Computed values

Q: What does rVV10 give for a 2D sheet of Ta2Cr2O11 (R-3m) (1 monolayer)?
A: The mean electron mass is 0.81 electron masses.

Q: What does HSE give for the (100) surface of Cd3Hg2Te5 (Imm2) (4.6 Å film)?
A: The mean distance to the nearest neighbour is 2.755 Å, the distance between the film's outermost nuclei is 2.827 Å and the shortest distance between two atoms is 2.749 Å.

Q: What does WC give for a substitutional Nb impurity at the Ti site in TiCu2Al (Fm-3m) (substituted fraction x = 1/8)?
A: The density of states within about 0.4 eV of the Fermi level is 0.493 states/eV per atom.

Task: estimate the r²SCAN result for the (100) surface of BaCuAlSi2 (I-4m2) (8.7 Å film).
Answer: mean distance to the nearest neighbour 2.633 Å, distance between the film's outermost nuclei 7.022 Å and shortest distance between two atoms 2.420 Å

Q: What does EAM (force field) give for the Co3Pt3Ni2(100) surface (Immm) (5.4-Å-thick slab)?
A: The surface energy is 2.42 J/m².

Q: What does GGA-PBEsol give for Zr2RhPt3Si4 (P-4m2)?
A: The density of states within about 0.4 eV of the Fermi level is 0.274 states/eV per atom.

Task: estimate the AM05 result for a neutral Cd monovacancy (site 1 of 2) in MgCd2Zn5O8 (Pm) (supercell of 32 atoms).
Answer: net spin moment of the cell 1.936 μB and largest spin moment on one atom 0.465 μB

Task: estimate the r²SCAN result for the (101) surface of La2Ta2O5Se2 (I4/mmm) (8.0 Å film).
Answer: ionization potential 4.99 eV